Calculated properties

* NiCu₂AgAl (Pm, no. 6): MACE-MPA-0 (machine-learned potential) transverse sound velocity v_t of the polycrystalline aggregate 2.307 km s⁻¹, θ_D from elastic constants 322.6 K
* WMoGeSi₃ (P4mm, no. 99), neutral antisite Mo on the W sublattice (MoW), 24 atoms/cell: SCAN density of states N(E) averaged over approximately E_F ± 0.4 eV 0.112 states/eV per atom
* TlHF₂ (I4/mcm, no. 140), (100) facet, t_film = 11.7 Å: PBEsol E_surf 0.15 J/m2
* Ti₂NbMn₃ (P4/mmm, no. 123), neutral Nb vacancy (VNb), 24-atom supercell, referenced to the pure elements: r2SCAN (remark: doubtful) defect formation energy 2.99 eV
* BaAg₂SiSe₂Te₂ (Fmm2, no. 42), (110) facet, t_film = 14.5 Å: PBEsol CBM depth below vacuum 4.06 eV
* NaHS (R3m), (11-20) surface, 19.9 Å film: PBEsol E_surf 0.27 J/m2
* In2GaAl3P6 (Pm), Si substituting for In (site 2 of 2), 1 in 4: r2SCAN substitutional energy 1.32 eV
* Pb₆S₂Se₃Te (Pm, no. 6), Ge substituting for Pb (GePb) (site 5 of 6), 1 in every 12 substituted: M06-SX calculated largest energy gap near the Fermi level 1.084 eV, calculated highest occupied to lowest unoccupied eigenvalue gap 1.084 eV
* Al5Si (P31m), Sb substituting for Si, 1 in 12: HSEsol density of states N(E) averaged over approximately E_F ± 0.4 eV 0.373 states/eV per atom
* Cd2HgMg2S4Se (Imm2): r²SCAN-L (remark: doubtful: it includes the strain energy of another functional's geometry) energy of mixing ΔE_mix (reference states: Cd₃Mg₂S₄Se and Hg₃Mg₂S₄Se, both in space group Imm2) 0.060 meV/atom
* BaZnSi (P6₃/mmc, no. 194), Ga substituting for Si (GaSi), 12.5% Ga-doped: optB88-vdW density of states N(E) averaged over approximately E_F ± 0.4 eV 0.479 states/eV per atom
* KSrBr₃ (Cmcm, no. 63), Cl substituting for Br (ClBr) (next to 2 K and 2 Sr), 1 in every 18 substituted: revTPSS calculated largest energy gap near the Fermi level 4.726 eV, calculated highest occupied to lowest unoccupied eigenvalue gap 4.726 eV
* PdSeS (P3m1, no. 156), Cl substituting for S (ClS), 1 in every 9 substituted: r²SCAN+rVV10 density of states N(E) averaged over approximately E_F ± 0.4 eV 0.370 states/eV per atom
* Ruddlesden–Popper NaPrTiO₄: HSE06 magnetization M 0.29 μB/atom
* BiIn₂SbTe₆ (Cm, no. 8), Se substituting for Te (SeTe) (site 6 of 6), 1 in every 18 substituted: r²SCANh calculated largest energy gap near the Fermi level 0.461 eV, calculated highest occupied to lowest unoccupied eigenvalue gap 0.461 eV
* Y₁₂In₃Al (P4/mmm, no. 123), Tl substituting for In (TlIn) (site 2 of 2), 1 in every 6 substituted: TM (remark: doubtful: it includes the strain energy of another functional's geometry) substitutional energy 0.35 eV